Simulation summary

CsIO3 in R3m
functional: diffusion Monte Carlo on cohesion (with LDA's fixed nodes)
DMC atomization energy per atom: 2.99 eV atom⁻¹

tungsten dioxide in R3m, rhombohedral
functional: GGA-PBE
magnetization M: 0.00 μB/atom

lead hydroxychloride in P63mc, hexagonal
functional: r²SCAN+rVV10
ρ: 5.85 g/cc
formation energy ΔEcp relative to the most competing phases: 47 meV per atom
E_coh: 3.68 eV atom⁻¹
lab value: Pb(OH)Cl (laurionite, Pnma): density = 6.212 g/cm³ (X-ray cell)

Ni2Fe2Tc2O9 in P-3c1, trigonal
functional: r²SCAN+U
formation energy per atom: -1.57 eV atom⁻¹

MnCl4 in P2/c
functional: r²SCAN+rVV10
maximum on-site magnetic moment: 2.71 μB
spontaneous magnetization: 0.00 T
energy change from FM to the most stable non-FM ordering: -4 meV per magnetic atom

Fe2(PO4)Cl in Fddd
functional: r²SCAN+U
maximum on-site magnetic moment: 3.45 μB
spontaneous magnetization: 0.00 T
energy change from FM to the most stable non-FM ordering: -23 meV per magnetic atom

pseudobrookite ferric titanate, compare: mixture
functional: RPBE against the same mixture
RPBE energy relative to the mixture of competing phases: 23 meV per atom

Ag3SbS4 in P-43m
functional: r²SCAN
calculated VBM–CBM gap: 0.15 eV

Yb3Pd4Ge4 in Immm, orthorhombic
functional: GGA-PBE
mean atomic volume: 19.0 Å^3/atom

spinel cobalt rhodite
functional: GGA-PBE
formation energy per atom: -0.71 eV atom⁻¹

NaCa3TiO5 in C2/m, monoclinic
functional: r²SCAN
magnetization M: 0.00 μB/atom

Ca3SbN in Pm-3m
functional: GGA-PBE
ρ: 3.69 g/cc
formation energy ΔEcp relative to the most competing phases: -208 meV per atom
E_coh: 3.84 eV atom⁻¹

SrCu3O4 in Cmmm, orthorhombic
functional: r²SCAN+rVV10
K0: 103 GPa

TlMn3O6 in C2/m, monoclinic
functional: r²SCAN+rVV10
K0: 72 GPa

Pt3In2 in R-3m, rhombohedral
functional: r²SCAN
magnetization M: 0.00 μB/atom

Ta5NbCN2 in Cm, monoclinic
functional: r²SCAN
ρ: 14.21 g/cc
E_coh: 7.95 eV atom⁻¹
density of states at the Fermi level: 0.308 per eV per atom

La5C2I9 in Iba2, orthorhombic
functional: r²SCAN+rVV10
ρ: 5.32 g/cc
formation energy ΔEcp relative to the most competing phases: 22 meV per atom
E_coh: 4.62 eV atom⁻¹

KNa2Au3Te3 in R-3c
functional: r²SCAN+rVV10
formation energy per atom: -0.61 eV atom⁻¹

Li11Ni4Te3O19 in P1, triclinic
functional: r²SCAN+U
remark: the magnetic order is undecided
maximum on-site magnetic moment: 1.68 μB
spontaneous magnetization: 0.00 T
energy change from FM to the most stable non-FM ordering: -2 meV per magnetic atom

europium orthosilicate in P21, monoclinic
functional: r²SCAN+U, with Eu²⁺ and U = 5 eV
position of the lowest unoccupied 4f level (r2SCAN+U): 12.8 eV
highest filled 4f level in r2SCAN+U: 2.4 eV

SrCu2PdO4 in P42/mmc
functional: r²SCAN
ρ: 6.81 g/cc
formation energy ΔEcp relative to the most competing phases: 43 meV per atom
E_coh: 4.43 eV atom⁻¹
density of states at the Fermi level: 0.16 per eV per atom

MgV2Rh4Pd5 in P4/mmm, tetragonal
functional: r²SCAN
G: 99.5 GPa
Young's modulus: 257 GPa

SrPt in Pm-3m
functional: r²SCAN
mean atomic volume: 24.5 Å^3/atom

Ni7Cr2O10 in C2/m, monoclinic
functional: r²SCAN+U
maximum on-site magnetic moment: 2.41 μB
spontaneous magnetization: 0.00 T
energy change from FM to the most stable non-FM ordering: -71 meV per magnetic atom